Simulation summary

According to r2SCAN+U+rVV10, RbKCoBr4 [#11] has an EFG Vzz (Rb) of -1.40 ×10²¹ V/m², an EFG asymmetry parameter η at the Rb site of 0.42, an absolute value of the nuclear quadrupole coupling constant of rubidium of 4.53 MHz, a highest Rb NQR frequency of 2.33 MHz, an EFG Vzz (K) of -1.03 ×10²¹ V/m² and an EFG asymmetry parameter η at the K site of 0.54.